We ran r2SCAN on LiBaF3 [Pm-3m] (at 300 K) and found that its κ_L is 3.2 W m⁻¹ K⁻¹, its phonon thermal conductivity of the isotopically pure crystal is 3.3 W m⁻¹ K⁻¹, its κ_lat (grain size 100 nm) is 2.8 W m⁻¹ K⁻¹, its thermal diffusivity α (lattice only) is 1.1 mm²/s, its volumetric specific heat at constant volume is 2.87 MJ/(m³ K) and its anharmonic phonon line width in % of frequency (heat-capacity-weighted average) is 4.8.
We ran r²SCAN+rVV10 on CsTbCdSe3 [Cmcm] (at 300 K) and found that its κ_L is 1.3 W m⁻¹ K⁻¹, its phonon thermal conductivity of the isotopically pure crystal is 1.3 W m⁻¹ K⁻¹, its κ_lat (grain size 100 nm) is 1.1 W m⁻¹ K⁻¹, its thermal diffusivity α (lattice only) is 1.0 mm²/s, its volumetric specific heat at constant volume is 1.29 MJ/(m³ K) and its anharmonic phonon line width in % of frequency (heat-capacity-weighted average) is 1.9.